| Compound | Case | Functional | Remark | Result |
|---|---|---|---|---|
| α-cristobalite SiO2(101) with 4.9 single silanols per nm² | band of the antisymmetric Ge-O stretch of OH bonded to Ge (mixed with the Ge-O stretch of O bonded to Ge and Hf; torsion of OH bonded to Ge; one mode per cell) at the reacting site after the step Ge-O-H* + Hf(NMe2)4 → Ge-O-Hf(NMe2)3* + HNMe2 (earlier: GeCl4 binds at O-H and loses Cl as HCl, then H2O replaces the grafted group's Cl with OH, releasing HCl (three times)), 1.6 nm² cell | r²SCAN+rVV10 | such values missed their lab check in r2SCAN+rVV10; the product may have lower forms | harmonic vibrational wavenumber ν̃ 768 cm⁻¹ |
| beta-trisilicon tetranitride | vacancy–Al complex (V_N–Al_Si), charge -1, Cs symmetry, local vibrational mode: the 2nd highest of 2, mostly of atoms other than the defect's Al, in a phonon gap | PBEsol at r²SCAN's lattice | its lab check passed, but had no case like this | ω_harm 819 cm⁻¹ |
| clean Ir(111) | band of the scissor of CH2 bonded to C and Ir (mixed with the antisymmetric deformation of CH3 bonded to C; one mode per cell) at the reacting site before the step Et* + H* → C2H6 (earlier: C2H6 dissociates at a bond to H), 1.0 nm² cell | DFT-PBEsol | such values missed their lab check in r2SCAN+rVV10 | harmonic vibrational wavenumber ν̃ 1363 cm⁻¹ |